Ga on Ir's site at the 1/2⟨110⟩ 60° dislocation in Ir in Fm-3m (Burgers vector 1/2⟨110⟩, line along ⟨110⟩, glide plane (111), one defect per 8.1 Å of line) was studied in DFT (PBEsol), where its shortest interatomic distance to Ga at the core equals 2.6 Å, its Löwdin charge on Ga at the dislocation core equals -0.75 e, its distance of the lowest-energy site from the dislocation core centre equals 4.2 Å and its ΔV/V (Voronoi) of its most favorable site in the clean core equals 8.2 %.
Within r2SCAN meta-GGA, Ga substituting for As at the As core of a 30° Shockley partial in GaAs in #216 (Burgers vector 1/6⟨112⟩, line along ⟨110⟩, glide plane (111), core structure: glide set, with its core atoms paired along the line, one defect per 16.0 Å of line) is found to have a nearest-neighbour distance of Ga in the bulk, charge state -1 of 2.38 Å, a Löwdin atomic charge on Ga in the bulk (q = -1) of -0.25 e and a Hirshfeld μ(Ga), bulk site, charge state -1 of 0.20 μB.